Computed values

Formula	Space group	System	Method	Separation between the conduction band edge and the lowest unoccupied d level in G₀W₀ starting from HSE06 [eV]
NaNiCoVO6	C2, monoclinic	start: HSE06	spin-polarised G0W0@HSE06	0.00
Cu2ZnMnIn2O6	Pm, monoclinic	start: HSE06	spin-polarised G0W0@HSE06	4.22
YMoO3	Pnma, orthorhombic	-	spin-polarised G0W0@HSE06	0.00
Ba2SrY2Cu2PtO10	C2/m, monoclinic	-	spin-polarised G0W0@HSE06	0.00
LaCu2O4	C2/c, monoclinic	-	spin-polarised G0W0@HSE06	0.00
MgSn2VO6	R3, rhombohedral	start: HSE06	spin-polarised G0W0@HSE06	4.17
CuCdO2	P2/c, monoclinic	start: HSE06	spin-polarised G0W0@HSE06	2.07